Simulation summary

## InGaZnO4 in the amorphous state, O atom (bonded to 2 In, 1 Ga and 1 Zn; 3.20 Å from the defect) at an O vacancy holding one H (charge -1; as H on metal; the missing O was bonded to 2 In and 1 Zn; nearest metals In at 1.9 Å, Zn at 2.2 Å, In at 2.2 Å, Ga at 3.3 Å and Ga at 3.6 Å)
r²SCAN results
remark: such values missed their lab check; a learned potential made the glass; it may ionize in a larger cell; metals trap two of the electrons, and in HSE06 such forms are almost never as stable as charge +1; includes a lasting rearrangement of the glass
¹⁷O QCC (C_Q): 2.97 MHz
EFG asymmetry parameter η: 0.69